Computed values

We ran r2SCAN+U on LiMnOsTcO6 (space group C2, monoclinic) and found that its net magnetic moment per magnetic atom with unconstrained spin directions is 1.67 μB. When Li2Mn2GeO5 (space group Cmc21) is calculated with r2SCAN+U, the net magnetic moment per magnetic atom with unconstrained spin directions is 0.00 μB. When Mn7SF12 (space group P1, triclinic) is calculated with r2SCAN+U+rVV10, the net magnetic moment per magnetic atom with unconstrained spin directions is 0.71 μB. We ran r2SCAN+U on CaMn8O16 (space group Pc) and found that its net magnetic moment per magnetic atom with unconstrained spin directions is 0.00 μB. When Cu5MnSc6O13 (space group P-6m2, hexagonal) is calculated with r2SCAN+U, the net magnetic moment per magnetic atom with unconstrained spin directions is 0.00 μB. When Cu5CoSc6O13 (space group Amm2, orthorhombic) is calculated with r2SCAN+U, the net magnetic moment per magnetic atom with unconstrained spin directions is 0.00 μB. We ran r2SCAN meta-GGA on NaCuCoSe2 (space group P3m1, trigonal) and found that its net magnetic moment per magnetic atom with unconstrained spin directions is 0.00 μB. When Y2CuO4 (space group Cmce, orthorhombic) is calculated with r2SCAN+U, the net magnetic moment per magnetic atom with unconstrained spin directions is 0.00 μB. When Bi2Fe2O7 (space group Ima2, orthorhombic) is calculated with r2SCAN meta-GGA, the net magnetic moment per magnetic atom with unconstrained spin directions is 0.00 μB. When Cu4V3O8 (space group R3, rhombohedral) is calculated with r2SCAN+U, the net magnetic moment per magnetic atom with unconstrained spin directions is 1.00 μB. We ran r2SCAN+rVV10 on Bi2Fe3O7 (space group P21) and found that its net magnetic moment per magnetic atom with unconstrained spin directions is 0.00 μB. When monoclinic wolframite-type CuWO4 is calculated with r2SCAN+U, the net magnetic moment per magnetic atom with unconstrained spin directions is 0.00 μB.